DFT results

| Compound | Symmetry | Theory | G_VRH [GPa] | Hill Young's modulus EH [GPa] |
|---|---|---|---|---|
| B4 Fe2 Ni1 Pd1 | Pm | MACE-MPA-0 (machine-learned potential) | 94.14 | 248.8 |